DFT results

Crystal, Space group, System, Method, Remark, Result, expt.
CsErZnTe₃, "Cmcm, orthorhombic", -, HSEsol, 4f levels left out, theoretical minimum direct energy gap 2.03 eV; bandgap calculated with spin–orbit coupling (SOC) 1.76 eV, band gap = 2.12 eV (approximate value)
CaMg2H6, P4/mmm, -, r2SCAN+rVV10, -, shear modulus of elasticity 27 GPa; tensile modulus 67 GPa, -
AlSiO₃, "P3̄1m, trigonal", "temperature: 300, grain: 20, mass of: Al, mass: 69.7", "Boltzmann equation in r2SCAN, with Al's mass set to 69.7", -, "share of κ_lat due to interband phonon tunnelling at 300 K (r2SCAN, Boltzmann equation, mass substitution on one element) 1.00 %; four-phonon contribution to the total scattering rate of heat-carrying phonons at 300 K with one element's mass modified (BTE, r2SCAN) 2.0 %; κ-weighted median phonon MFP at 300 K with mass substitution on one element (Boltzmann transport, r2SCAN meta-GGA) 253.6 nm; r2SCAN phonon thermal conductivity in the a direction at 300 K from Boltzmann transport theory with one element's mass artificially altered 47.87 W m-1 K-1; b-axis lattice thermal conductivity at 300 K (BTE, r2SCAN) with the atomic mass of one element changed 47.87 W m-1 K-1; c-axis lattice thermal conductivity at 300 K from the Boltzmann transport equation in r2SCAN with the atomic mass of one element altered 41.61 W m-1 K-1", -
TiCuIn, "P6₃/mmc, hexagonal", -, r2SCAN, -, largest site-resolved magnetic moment 0.74 μ_B; net magnetization 0.00 T; unsigned degree of spin polarisation at EF 0.00 %; energy of the lowest non-ferromagnetic order relative to the ferromagnetic state -15 meV per magnetic atom, -
TiNiSi-type MnNiGe, -, -, "r2SCAN+DMFT at 600 K with a fixed double counting, paramagnetic, with an assumed rate for phonons", -, ρ(T = 600 K) calculated within DMFT 191 uOhm cm; paramagnetic-state thermoelectric power at 600 K from dynamical mean-field theory 3 μV/K, -
Rb2TiTeO6, Fm-3m, -, r2SCAN, -, theoretical density 5.89 g/cm³; energy relative to competing phases 123 meV atom⁻¹; crystal binding energy relative to isolated atoms 4.51 eV/atom, -
Sr₂Ga, "C2/m, monoclinic", -, r2SCAN+rVV10, -, volume per atom 39.8 Å³ per atom, -
InSiTe₃, "P3̄1m, trigonal", -, "a photodiode's simulation (drift-diffusion, with HSE06's gap and carriers and r2SCAN+rVV10's spectrum)", -, photodetector bandwidth 5.79 GHz; bandwidth-efficiency product (BEP) 0.88 GHz; J_sat 1195.1 A/cm²; QE at 980 nm 15 %, -
Ta3AlC, Cmcm, -, r2SCAN, -, shear modulus of elasticity 109 GPa; tensile modulus 281 GPa, -
C6O3N6, P212121, (120) surface, r2SCAN+rVV10, -, surface energy γ 0.07 J m⁻², -
InGeTe₃, "R3̄, rhombohedral", -, r2SCAN+rVV10, -, volume per atom 31.8 Å³ per atom, -
HfMnSi, Pnma, (112) surface, r2SCAN, -, surface energy γ 2.08 J m⁻², -
V₃Zn(100) slab, "Pm3̄n, cubic", -, PBEsol, -, electron work function 4.22 eV, -
Sr₂Cu₆P₅, "I4/mmm, tetragonal", -, r2SCAN, -, magnetic moment per atom 0.00 μB per atom, -
La₂C, "R3̄m, rhombohedral", -, r2SCAN, -, formation energy per atom -0.22 eV/atom, -
K₂MnTe₂, "Ibam, orthorhombic", -, r2SCAN, -, magnetic moment per atom 0.00 μB per atom, -
Rb₃Li₂Sn₉, "Immm, orthorhombic", -, "Eliashberg theory (on r2SCAN's linear response, with PBEsol's spin-orbit correction)", -, "clean-limit coherence length (r2SCAN, with any SOC correction) 294 nm; λ × mean-squared phonon energy from r2SCAN (SOC correction included, if any) 74 meV²; α²F-weighted log-average phonon energy from r2SCAN, including any correction for SOC 7.2 meV", -
CuCo4Se8, F-43m, -, r2SCAN, -, magnetic moment per atom 0.00 μB per atom, -
Hf₃SnO₈, "P1̄, triclinic", -, r2SCAN, -, shear modulus of elasticity 84 GPa; tensile modulus 221 GPa, -
In₂Ga₃P₃S₃, "Pmm2, orthorhombic", -, HSE06, -, theoretical minimum direct energy gap 2.16 eV; theoretical density 4.05 g/cm³; energy relative to competing phases 21 meV atom⁻¹, -
MgGa₂GeN₄, "Pmn2₁, orthorhombic", -, "r2SCAN with independent particles and G0W0's gap, at 589 nm", -, optical birefringence at λ = 589 nm (provided ħω is below the direct bandgap) 0.017; refractive index at 589 nm (for photon energies below the direct gap) 2.18, -
ZnCr3(SO4)6, R3, -, HSE06, -, theoretical minimum direct energy gap 1.55 eV; theoretical density 3.10 g/cm³; energy relative to competing phases 38 meV atom⁻¹, -
europium thioaluminate, "Fddd, orthorhombic", -, r2SCAN, the magnetic order is undecided, largest site-resolved magnetic moment 6.90 μ_B; net magnetization 0.51 T; energy of the lowest non-ferromagnetic order relative to the ferromagnetic state 1 meV per magnetic atom, -
Ti₃H₄, "Fd3̄m, cubic", -, "Meep, on r2SCAN", -, extinction ratio of the wire-grid polariser at a wavelength of 365 nm 29.6 dB; transmission of the wire grid at 365 nm 67 %, -
platinous oxide(210) slab, "P4₂/mmc, tetragonal", -, r2SCAN, -, surface energy γ 1.17 J m⁻², -
Bi₂TeO₆, "P2₁/c, monoclinic", -, r2SCANh, -, magnetic moment per atom 0.00 μB per atom, -
HfOSe, "P2₁3, cubic", -, r2SCAN, -, bulk modulus B 141 GPa, -
Ca₄Ta₂O₉, "P3̄c1, trigonal", "temperature: 300, mass of: Ca, mass: 65.4", "Boltzmann equation in r2SCAN, with Ca's mass set to 65.4", -, "κl,avg (300 K, BTE, r2SCAN, mass of one element modified) 4.56 W m-1 K-1; maximum directional κL at 300 K from the r2SCAN phonon Boltzmann transport equation with one element's mass modified 4.98 W m-1 K-1; lowest directional κL at 300 K (r2SCAN, phonon BTE, mass of one element altered) 4.36 W m-1 K-1; ratio of maximum to minimum directional lattice thermal conductivity at 300 K from the Boltzmann transport equation with r2SCAN and an altered atomic mass for one element 1.14; direction-averaged κL at 300 K without isotope scattering (r2SCAN phonon BTE, modified atomic mass for one element) 4.61 W m-1 K-1; mean relative phonon linewidth at 300 K (BTE, r2SCAN, one element's mass changed) 2.25 %", -
CuNbO₃, "C2/m, monoclinic", -, HSE06, -, theoretical bandgap energy 2.25 eV, band gap = 2.0 eV (monoclinic)
La₂MgPdO₆, "P2₁/c, monoclinic", -, r2SCAN, -, "phononic thermal conductivity κph parallel to the crystallographic a axis at 300 K from the BTE at the r2SCAN level 5.04 W m-1 K-1; r2SCAN lattice thermal conductivity κL in the b direction at 300 K from the phonon Boltzmann equation 4.14 W m-1 K-1; lattice thermal conductivity along the c axis at 300 K (BTE, r2SCAN) 5.02 W m-1 K-1; phonon mean free path at which the normalized cumulative κL reaches 0.5 (BTE with r2SCAN, T = 300 K) 58.0 nm; average lattice thermal conductivity κL at 300 K without isotope scattering (Boltzmann transport equation, r2SCAN) 4.68 W m-1 K-1; four-phonon contribution to the total scattering rate of heat-carrying phonons at 300 K (BTE, r2SCAN) 5.4 %", -
Zr₅TiN₆, "C2/m, monoclinic", -, r2SCAN, -, "plasma energy ħω_p (r2SCAN) 7.67 eV; r2SCAN square-wire resistivity ρ (w = 8 nm, T = 300 K) 29.2 uOhm cm; phonon-limited resistivity at 77 K from the Ziman formula (r2SCAN) 2.08 uOhm cm; Drude relaxation time at 300 K (r2SCAN) 4.2 fs; temperature coefficient of the phonon-limited resistivity at 300 K in r2SCAN 0.413 % per K; resistivity anisotropy ρ_max/ρ_min (r2SCAN) 1.09", -
Tb₂SeS₂, "Immm, orthorhombic", -, r2SCAN, -, volume per atom 28.0 Å³ per atom, -